First-principles data

Compound; Symmetry; Case; measured; Theory; Remark; Result
ordered Ge0.25Si0.75; #12; at 1 GPa; -; Tersoff (force field); -; min. optical phonon freq. at Γ (imag. as negative) 142.4 cm^-1
ordered AlAs0.5Sb0.5; #160; -; -; GGA-PBEsol; -; min. optical phonon freq. at Γ (imag. as negative) 56.39 cm^-1
PdAl4; #68; -; -; GGA-PBEsol; -; min. optical phonon freq. at Γ (imag. as negative) -82.55 cm^-1
Mo2S2SeTe; P3m1; -1% uniaxial strain along [0001]; -; PBE+D3(BJ); -; min. optical phonon freq. at Γ (imag. as negative) 35.93 cm^-1
Ba2AgSb; #225; ε_biax = -1% in the (110) plane; -; MACE-MPA-0 (machine-learned potential); -; min. optical phonon freq. at Γ (imag. as negative) 56.91 cm^-1
CdI2-type PtSe2; -; -; -; optB88-vdW; doubtful: it relaxed to a cell whose proportions differ from the given one's by over 8%; min. optical phonon freq. at Γ (imag. as negative) 161.6 cm^-1
LiAgClBr; #123; ε_biax = +2.4% in the (100) plane; -; MACE-MPA-0 (machine-learned potential); -; min. optical phonon freq. at Γ (imag. as negative) -182.8 cm^-1
Tl2PbSnI6; P4/mmm; -; -; GGA-PBE; -; min. optical phonon freq. at Γ (imag. as negative) -37.90 cm^-1
In2AlSbAs2; #156; -; -; revPBE; -; min. optical phonon freq. at Γ (imag. as negative) 34.85 cm^-1
Sn2GeC; #115; -; -; r²SCAN; -; min. optical phonon freq. at Γ (imag. as negative) 75.73 cm^-1
ordered CdS0.5Te0.5; #156; -; -; Stillinger-Weber (force field); -; min. optical phonon freq. at Γ (imag. as negative) 72.11 cm^-1
Na2CaOF2; #123; ε_biax = +1% in the (001) plane; -; GGA-PBEsol; -; "min. optical phonon freq. at Γ (imag. as negative) 106.4 cm^-1; average electronic part of the relative permittivity 2.297; zero-frequency electronic refractive index (directional average) 1.516; birefringence (ne − no) 0.054"
Pb2TiMnO6; #123; -; -; SevenNet-l3i5 (machine-learned potential); -; min. optical phonon freq. at Γ (imag. as negative) -107.5 cm^-1
VS2; #164; ε_biax = +3.6% in the (0001) plane; -; PBE+D3(BJ); -; min. optical phonon freq. at Γ (imag. as negative) 202.2 cm^-1
HfTiO4; P4/mmm; -; HfTiO4 (orthorhombic, Pbcn): refractive index = 2.2 (film, at 550 nm, annealed, XPS Hf:Ti 0.38:0.62); LDA; -; "min. optical phonon freq. at Γ (imag. as negative) -313.2 cm^-1; average electronic part of the relative permittivity 7.690; zero-frequency electronic refractive index (directional average) 2.773"
GaAlO3; #161; -3% strain along [0001], no Poisson relaxation; -; GGA-PBE; -; min. optical phonon freq. at Γ (imag. as negative) 189.8 cm^-1